Simulation summary

According to SevenNet-0 (machine-learned potential), CoNb3S6 (P6322) (+3% biaxial strain in the (0001) plane) has a strain energy E<sub>s</sub> of 20.71 meV atom⁻¹ and a direction-averaged in-plane stress σ<sub>ip</sub> (positive for tension) of 6.305 GPa. At the PBE+D3(BJ) level, hexagonal Mo2NbReS8 (P-6m2) ((0001)-plane biaxial strain: -2.25%) shows an electronic DOS in a window of about ±0.4 eV centered on the Fermi energy of 0.408 states/eV per atom, a largest local spin magnetic moment μ<sub>spin</sub> of 0.009 μB, a strain energy E<sub>s</sub> of 13.03 meV atom⁻¹ and a direction-averaged in-plane stress σ<sub>ip</sub> (positive for tension) of -4.740 GPa.